r2SCAN+rVV10 predicts that the etch step *Ta + *OH + HF(g) → *Ta-F + H2O(g) (HF turning OH into H2O) on OH-terminated amorphous Ta2O5 (4.7 OH nm⁻²) (initial-state d(Ta–O) = 1.90, 1.90, 1.90, 2.04, 2.09, 2.10 Å, 1.27 nm² surface cell) (remark: one patch of a glass that a learned potential made; the saddle covers only a later part of the step; the surface is metastable, as it has a lower form; charges from the smooth valence density) has a Bader charge on the reacting O in the TS of -1.29 e, a Bader charge on the reacting F in the TS of -0.80 e and a Bader charge on the reacting H in the TS of 0.71 e.
r2SCAN+rVV10 predicts that the reaction Co(CO)3(NO) → Co(CO)2(NO)* + CO (neutral ligand's displacement) on hydroxylated α-cristobalite SiO2(101) with 4.9 single silanols per nm² (lateral cell area of 1.63 nm²) has a Bader charge on the reacting O atom in the transition state of -1.46 e, a Bader charge on the reacting Co atom in the transition state of 0.84 e and a Bader charge on the reacting C atom in the transition state of 1.16 e.
r2SCAN+rVV10 gives the reaction H2O → OH* + H* (dissociative adsorption) on pristine Re(0001) surface (lateral cell area of 1.05 nm²) a Bader charge on the reacting O atom in the transition state of -1.09 e and a Bader charge on the reacting H atom in the transition state of 0.05 e.